1. AlNiMg in Pnma, #62: DFT (r2SCAN) formation energy -0.32 eV/atom